Simulation summary

r2SCAN+rVV10 gives Ag7 Ba8 Cu1 F8 Te8 (I-4m2) a magnetization M of 0.00 μB per atom.

r2SCAN gives the N5 Nb4(001) surface (I4/m) an E_vac − E_F of 3.18 eV.

r2SCAN gives Ba2Y(BO3)2Cl (P21/m) a mean atomic volume of 16.0 Å^3/atom.

r2SCAN predicts that Ba2 N3 P1 (Cmce) has a ρ of 5.75 g/cc, a signed distance to the hull of all other phases (positive above) of 41 meV/atom and an E_coh of 4.71 eV per atom.